Calculated properties

At the r²SCAN level, BaSrZr2O6 (#65) shows a crystal density of 5.776 g/cm³, a ⟨d_NN⟩ of 2.227 Å, an a-axis length of 8.279 Å, a unit-cell parameter b of 8.332 Å, a lattice parameter c of 4.196 Å and a minimum nearest-neighbour distance for Zr of 2.087 Å.
At the PBE+D3(BJ) level, 1T-hafnium disulfide (#164) shows a frequency of the lowest Γ-point optical mode (negative values denote imaginary frequencies) of 156.3 1/cm.